{"formula": "LaSbSiO₆", "sg": "#182", "case": "temperature: 300", "xc": "Boltzmann equation in r²SCAN", "mean lattice thermal conductivity at 300 K by the Boltzmann equation in r2SCAN [W/(m K)]": 11.10, "lattice thermal conductivity in its worst direction at 300 K by the Boltzmann equation in r2SCAN [W/(m K)]": 10.28, "ratio of the best direction's lattice thermal conductivity to the worst's at 300 K by the Boltzmann equation in r2SCAN": 1.12, "mean width of the phonons, as a share of their frequency, at 300 K by the Boltzmann equation in r2SCAN [%]": 0.93, "share of the lattice thermal conductivity that is tunnelling between modes at 300 K by the Boltzmann equation in r2SCAN [%]": 2.19}
{"formula": "Mg7ZnO8", "sg": "Fm-3m", "case": "temperature: 300", "xc": "Boltzmann equation in r²SCAN", "mean lattice thermal conductivity at 300 K by the Boltzmann equation in r2SCAN [W/(m K)]": 21.31, "lattice thermal conductivity in r2SCAN at 300 K in the worst direction [W/(m K)]": 21.3, "ratio of the best direction's lattice thermal conductivity to the worst's at 300 K by the Boltzmann equation in r2SCAN": 1.00, "mean width of the phonons, as a share of their frequency, at 300 K by the Boltzmann equation in r2SCAN [%]": 1.07}
{"formula": "In₄S₃", "sg": "#58", "case": "temperature: 300", "xc": "Boltzmann equation in r²SCAN", "mean lattice thermal conductivity at 300 K by the Boltzmann equation in r2SCAN [W/(m K)]": 0.70, "mean width of the phonons, as a share of their frequency, at 300 K by the Boltzmann equation in r2SCAN [%]": 4.83, "share of the lattice thermal conductivity that is tunnelling between modes at 300 K by the Boltzmann equation in r2SCAN [%]": 21.13}
{"formula": "CdSiSb2", "sg": "I-42d", "case": "temperature: 300", "xc": "Boltzmann equation in r²SCAN", "mean lattice thermal conductivity at 300 K by the Boltzmann equation in r2SCAN [W/(m K)]": 6.12, "lattice thermal conductivity in its worst direction at 300 K by the Boltzmann equation in r2SCAN [W/(m K)]": 5.75, "ratio of the best direction's lattice thermal conductivity to the worst's at 300 K by the Boltzmann equation in r2SCAN": 1.10, "mean width of the phonons, as a share of their frequency, at 300 K by the Boltzmann equation in r2SCAN [%]": 0.93, "share of the lattice thermal conductivity that is tunnelling between modes at 300 K by the Boltzmann equation in r2SCAN [%]": 1.62}
{"formula": "Ag₂Be₁₇S₁₈", "sg": "#113", "case": "temperature: 300", "xc": "Boltzmann equation in r²SCAN", "mean lattice thermal conductivity at 300 K by the Boltzmann equation in r2SCAN [W/(m K)]": 10.87, "mean width of the phonons, as a share of their frequency, at 300 K by the Boltzmann equation in r2SCAN [%]": 1.47, "share of the lattice thermal conductivity that is tunnelling between modes at 300 K by the Boltzmann equation in r2SCAN [%]": 15.29}
{"formula": "CuPdSe₂Cl", "sg": "#62", "case": "temperature: 300", "xc": "Boltzmann equation in r²SCAN+rVV10", "mean lattice thermal conductivity at 300 K by the Boltzmann equation in r2SCAN [W/(m K)]": 4.22, "lattice thermal conductivity in its worst direction at 300 K by the Boltzmann equation in r2SCAN [W/(m K)]": 3.02, "ratio of the best direction's lattice thermal conductivity to the worst's at 300 K by the Boltzmann equation in r2SCAN": 1.61, "mean width of the phonons, as a share of their frequency, at 300 K by the Boltzmann equation in r2SCAN [%]": 2.06, "share of the lattice thermal conductivity that is tunnelling between modes at 300 K by the Boltzmann equation in r2SCAN [%]": 3.97}
{"formula": "La₃PrSn₄O₁₄", "sg": "#166", "case": "temperature: 300", "xc": "Boltzmann equation in r²SCAN", "mean lattice thermal conductivity at 300 K by the Boltzmann equation in r2SCAN [W/(m K)]": 5.80, "lattice thermal conductivity in r2SCAN at 300 K in the worst direction [W/(m K)]": 5.40, "ratio of the best direction's lattice thermal conductivity to the worst's at 300 K by the Boltzmann equation in r2SCAN": 1.22, "mean width of the phonons, as a share of their frequency, at 300 K by the Boltzmann equation in r2SCAN [%]": 2.40, "share of the lattice thermal conductivity that is tunnelling between modes at 300 K by the Boltzmann equation in r2SCAN [%]": 8.00}
{"formula": "actinium oxide (Ac₂O₃)", "sg": "#12", "case": "temperature: 300", "xc": "Boltzmann equation in r²SCAN", "mean lattice thermal conductivity at 300 K by the Boltzmann equation in r2SCAN [W/(m K)]": 1.70, "lattice thermal conductivity in its worst direction at 300 K by the Boltzmann equation in r2SCAN [W/(m K)]": 1.27, "ratio of the best direction's lattice thermal conductivity to the worst's at 300 K by the Boltzmann equation in r2SCAN": 1.82, "mean width of the phonons, as a share of their frequency, at 300 K by the Boltzmann equation in r2SCAN [%]": 4.74, "share of the lattice thermal conductivity that is tunnelling between modes at 300 K by the Boltzmann equation in r2SCAN [%]": 22.12}
{"formula": "NiAs-type magnesium telluride", "sg": "#194", "case": "temperature: 300", "xc": "Boltzmann equation in r²SCAN", "mean lattice thermal conductivity at 300 K by the Boltzmann equation in r2SCAN [W/(m K)]": 2.55, "lattice thermal conductivity in its worst direction at 300 K by the Boltzmann equation in r2SCAN [W/(m K)]": 2.18, "ratio of the best direction's lattice thermal conductivity to the worst's at 300 K by the Boltzmann equation in r2SCAN": 1.51, "mean width of the phonons, as a share of their frequency, in r2SCAN at 300 K [%]": 5.4, "share of the lattice thermal conductivity that is tunnelling between modes at 300 K by the Boltzmann equation in r2SCAN [%]": 5.32}
{"formula": "NdCdPO", "sg": "#129", "case": "temperature: 300", "xc": "Boltzmann equation in r²SCAN", "mean lattice thermal conductivity at 300 K by the Boltzmann equation in r2SCAN [W/(m K)]": 5.83, "lattice thermal conductivity in r2SCAN at 300 K in the worst direction [W/(m K)]": 2.97, "ratio of the lattice thermal conductivity in r2SCAN at 300 K in the best direction to that in the worst": 2.4, "mean width of the phonons, as a share of their frequency, in r2SCAN at 300 K [%]": 2.5, "share of the lattice thermal conductivity that is tunnelling between modes at 300 K by the Boltzmann equation in r2SCAN [%]": 2.11}
{"formula": "tungsten sulfoselenide (WSeS)", "sg": "#164", "case": "temperature: 300", "xc": "Boltzmann equation in r²SCAN+rVV10", "mean lattice thermal conductivity at 300 K by the Boltzmann equation in r2SCAN [W/(m K)]": 72.15, "lattice thermal conductivity in its worst direction at 300 K by the Boltzmann equation in r2SCAN [W/(m K)]": 1.09, "ratio of the lattice thermal conductivity in r2SCAN with dispersion forces at 300 K in the best direction to that in the worst": 98.7, "mean width of the phonons, as a share of their frequency, in r2SCAN with dispersion forces at 300 K [%]": 0.2, "share of the lattice thermal conductivity that is tunnelling between modes at 300 K by the Boltzmann equation in r2SCAN [%]": 0.00}
{"formula": "YSi₃O", "sg": "#164", "case": "temperature: 300", "xc": "Boltzmann equation in r²SCAN", "mean lattice thermal conductivity at 300 K by the Boltzmann equation in r2SCAN [W/(m K)]": 17.10, "mean width of the phonons, as a share of their frequency, in r2SCAN at 300 K [%]": 0.8, "share of the lattice thermal conductivity that is tunnelling between modes at 300 K by the Boltzmann equation in r2SCAN [%]": 2.73}